First-principles data

When tetragonal MgCdHgZnTe4 in I-4 is calculated with PBE+D3(BJ), the bulk modulus is 39 GPa. When rhombohedral In5P4Sb in R3m is calculated with DFT-PBEsol, the bulk modulus is 59 GPa. When orthorhombic Sn2GeSi in Pmm2 is calculated with PBE+D3(BJ), the bulk modulus is 48 GPa. When rhombohedral Mg4Al3In in R-3m is calculated with PET-MAD-S 1.6 (machine-learned potential), the bulk modulus is 51 GPa. We ran PET-OMAD-S+D3(BJ) (machine-learned potential) on monoclinic InGaAlN3 in P21 and found that its bulk modulus is 175 GPa. When monoclinic GeSiP2 in Cm is calculated with DFT-PBEsol, the bulk modulus is 98 GPa. When Ga4As3P in P-43m is calculated with GFN1-xTB (tight binding), the bulk modulus is 61 GPa. We ran PET-MAD-S 1.6 (machine-learned potential) on monoclinic K8Sb5P in Cm and found that its bulk modulus is 16 GPa.